Simulation summary

compound	space group	functional	density of states at the Fermi energy [per eV per atom]
Ti3ON	R3c	r²SCAN	0.58
Ge5V3	Pnna	r²SCAN	0.41
CaNb3O12Sr4	Im-3m	r²SCAN	0.28
Co6TiZr5	C2/m	r²SCAN	0.49
Al7Au3Er	R-3c	r²SCAN	0.18
CuZn2GeSe4	I-42m	r²SCAN	0.46
Al2CrIr2NiV2	P-4m2	r²SCAN	0.51
Nb4MoRu3	Pmmm	r²SCAN	0.88
C3Cr4Fe3Sc2	C2/c	r²SCAN	0.63
Ca2Pd3Al9	Cmcm	r²SCAN	0.17
Bi2Te	P-3m1	r2SCAN+rVV10	0.042
Cs2LaO12U3	R-3m	r²SCAN	0.44
Bi5S8	F-43m	r2SCAN+rVV10	0.24
V4Au2CN	P-3m1	r²SCAN	0.59
Sr4Au2O	I4/mmm	r²SCAN	0.37
FeIrO4	P2/c	r2SCAN+U	0.38